transition-state theory on optB88-vdW//r2SCAN+rVV10 (no better than guessing on published processes) run on pristine W(110) compared with an amorphous Si₃N₄ surface carrying 4.3 NH₂ and 4.3 NH groups per nm², initial uptake of bis(cyclopentadienyl)dimethylhafnium after the inhibitor 3-hexyne (100 Pa; a full layer wherever it stays), precursor pressure of 10 Pa (remark: r2SCAN+rVV10 missed its lab check on sticking probabilities; first steps on ideal surfaces, not a film's selectivity; one patch of a glass that a learned potential made; the limits are for a further step that takes 1 s or no time; the slab has a lower form; this approach missed its lab check on selectivity; uptake on W(110) may be too low) finished: minimum log10 ratio of the uptake rate on W(110) to that on Si₃N₄ at 350 °C = -20.1, upper limit of log10 of the uptake rate on W(110) over that on Si₃N₄ at 350 °C = -18.6